Crystal & System & Functional & Remark & Site spin magnetisation (Voronoi-cell integration) [electrons] & s-projected spin magnetization within the atom's PAW sphere [electrons] & PAW-sphere p spin population of the atom [electrons] & Integrated d spin density inside the atomic PAW sphere [electrons] \\
\hline
diamond cubic silicon & interstitial Si, charge +1, spin 1/2, about C3v symmetry, nucleus: Si with 6 Si at 2.41 to 2.53 Å, part of the defect and with the most spin & HSE & this charge is never the stable one & 0.248 & 0.011 & 0.087 & 0.006 \\